Q: What does ωB97M-V//ωB97X-D3(BJ) give for the encounter complex in the gas-phase protolytic reaction of ZrCl₄ with CH₃CH₂OH yielding Zr(CH₃CH₂O)Cl₃ and HCl (spin singlet) (remark: not checked against measurements)?
A: The ΔH(298 K) relative to separated reactants is -83.8 kJ/mol.

Q: What does ωB97M-V//ωB97X-D3(BJ) give for the product complex of the gas-phase protolysis Pt(CH3)3Cp + CH3C(O)OH → Pt(CH3C(O)O)(CH3)2Cp + CH4 (spin singlet) (remark: not checked against measurements)?
A: The ΔH(298 K) relative to separated reactants is -24.3 kJ/mol.